First-principles data

compound & system & functional & remark & bond length O-Si [Å] & bond length O-Ni (to the adsorbate) [Å] & hydrogen-bond length from H to its acceptor (accepted from O) [Å] \\
\hline
α-cristobalite SiO2(101) with 4.9 single silanols per nm² & surface O atom (bonded to Si, and to Ni of the adsorbate; accepting an H bond from O; level with the adsorbate-free surface's top heavy atom) beside the adsorbed product of the step O-Ni(C5H5)* + H2S → O-Ni(SH)* + CpH (earlier: NiCp2 binds at O-H and loses Cp as CpH), coverage 0.61 per nm² & r2SCAN+rVV10 & the product may have lower forms & 1.60 & 1.80 & 2.30 \\